Computed values

The point defect Ce_Li in ferroelectric LN was studied in HSE06 (remark: this charge state isn't settled), where its d_NN(Ce–O) at q = +1 equals 2.24 Å, its displacement of Ce from the lattice site in charge state +1 equals 0.60 Å, its d_NN(Ce–O) at q = -1 equals 2.21 Å, its displacement of Ce from the lattice site in charge state -1 equals 0.53 Å, its d_NN(Ce–O) at q = -2 equals 2.22 Å and its displacement of Ce from the lattice site in charge state -2 equals 0.54 Å.